Simulation summary

* orthorhombic LaAu intermetallic (space group Pnma, no. 62): HSEsol energy of formation -0.8 eV per atom
* spinel zinc gallate (space group Fd-3m, no. 227): r2SCAN meta-GGA energy of formation -2.0 eV per atom